Q: What does r2SCAN-L give for a neutral Ir self-interstitial in tetragonal Ir2Zr2La (I4/mmm) (25 atoms/cell)?
A: The electronic density of states near the Fermi level (within about 0.4 eV) is 0.720 states/eV per atom.

Q: What does SOGGA11 give for a substitutional Zn impurity at the Al site (site 4 of 4) in monoclinic Al8Mo3 (C2/m) (1 out of 24)?
A: The electronic density of states near the Fermi level (within about 0.4 eV) is 0.297 states/eV per atom.

Q: What does HISS give for Al substituting for Ge (site 2 of 3) in ScGe2 (C2/c) (1 in 32)?
A: The electronic density of states near the Fermi level (within about 0.4 eV) is 0.307 states/eV per atom.

Q: What does AM05 give for a neutral vacancy on the O sublattice (site 4 of 8) in monoclinic ordered W0.75Mo0.25O2 (Cm) (36 atoms/cell)?
A: The electronic density of states near the Fermi level (within about 0.4 eV) is 0.292 states/eV per atom.